Calculated properties

CH3CH(CH3)OH adsorbed on Ru(0001) precovered with 0.6 cymene per nm², 1.59 nm² cell, cymene: p-cymene by r2SCAN+rVV10//rev-vdW-DF2 (remark: the same calculation in rev-vdW-DF2 missed its lab check on clean surfaces; the clean surface's cell may differ in width) => coverage-induced change in adsorption energy from the clean surface (positive if weaker) 0.07 eV